{"compound": "SrPtIn", "space_group": "Pnma", "system": "wavelength: 827, thickness: 10", "method": "r²SCAN", "CIE b*": -6, "CIELAB chroma C*_ab": 10, "planar-surface α_s [%]": 43, "visible light transmittance of a film 10 nm thick [%]": 38, "width of the energy window where the principal components of Re ε differ in sign [eV]": 0.00, "polarization-dependent reflectance difference (827 nm) [points]": 13}
{"compound": "orthorhombic La4GeTe3", "space_group": "Cmmm", "system": "wavelength: 633, thickness: 10", "method": "GGA-PBEsol", "CIE b*": 2, "CIELAB chroma C*_ab": 2, "planar-surface α_s [%]": 63, "visible light transmittance of a film 10 nm thick [%]": 49, "width of the energy window where the principal components of Re ε differ in sign [eV]": 0.00, "polarization-dependent reflectance difference (633 nm) [points]": 4}
{"compound": "orthorhombic intermetallic Fe14CoGa", "space_group": "Cmmm", "system": "wavelength: 633, thickness: 10", "method": "r²SCAN", "CIE b*": 3, "CIELAB chroma C*_ab": 3, "planar-surface α_s [%]": 38, "visible light transmittance of a film 10 nm thick [%]": 26, "width of the energy window where the principal components of Re ε differ in sign [eV]": 0.00, "polarization-dependent reflectance difference (633 nm) [points]": 1}
{"compound": "tetragonal rubidium nickel arsenide (RbNi4As3)", "space_group": "P4/mmm", "system": "wavelength: 633, thickness: 10", "method": "GGA-PBEsol", "CIE b*": 18, "CIELAB chroma C*_ab": 18, "planar-surface α_s [%]": 44, "visible light transmittance of a film 10 nm thick [%]": 41, "width of the energy window where the principal components of Re ε differ in sign [eV]": 0.56, "polarization-dependent reflectance difference (633 nm) [points]": 13}